Computed values

r²SCAN gives monoclinic In5GaN4Sb2 (space group #8) a ΔHf of 0.05 eV/atom.
DFT-LDA predicts that cubic scandium magnesium cadmium sulfide (Sc4MgCdS8) (space group #216) has an energy relative to the composition-weighted average of Sc2CdS4 and Sc2MgS4 in their Fd-3m forms of 0.494 meV atom⁻¹.